r2SCAN+U predicts that Ba$_{2}$Cu$_{2}$LaNbO$_{8}$ (I4/mcm, no. 140) has a theoretical direct band gap of 1.55 eV. r2SCANh gives CuIn$_{3}$Sb$_{2}$Te$_{2}$ (Fmm2, no. 42) a theoretical direct band gap of 0.62 eV, a bandgap calculated with spin–orbit coupling (SOC) of 0.48 eV, a calculated density of 5.75 g/cm^3 and a decomposition energy (negative if stable) of 30 meV atom⁻¹. DFT-HSE06 predicts that O$_{4}$Sr$_{2}$Th (Pbam, no. 55) has a theoretical direct band gap of 4.99 eV. DFT-HSE06 predicts that F$_{6}$NiOs (R$\bar{3}$, no. 148) has a theoretical direct band gap of 2.25 eV. DFT-r2SCAN predicts that Zn3Al2S6 (R3) has a theoretical direct band gap of 3.16 eV. DFT-HSE06 predicts that BaS$_{5}$Th$_{2}$ (P2$_{1}$/c, no. 14) has a theoretical direct band gap of 2.58 eV. DFT-r2SCAN gives KNa$_{2}$PS$_{4}$ (P$\bar{4}$2$_{1}$c, no. 114) a theoretical direct band gap of 2.85 eV. DFT-HSE06 gives zincblende MgSe a theoretical direct band gap of 3.60 eV, a calculated density of 3.24 g/cm^3 and a decomposition energy (negative if stable) of 6 meV atom⁻¹. Measurements on it find a band gap of 4.0 eV (zincblende). Measurements on MgSe (phase not stated) find a density of 4.21 g/cm³.